Simulation summary

We ran DFT (PBE) on Fe₃Co₂Ni₂ [No. 8] (+4.5% biaxial strain in the (010) plane) (remark: doubtful: it includes the strain energy of another functional's geometry) and found that its strain energy is 12.29 meV atom⁻¹.

We ran PBEsol+U on CuCrO2 [C2/m] (remark: doubtful) and found that its hole eff. mass (directional harmonic avg.) is 1.796 m0.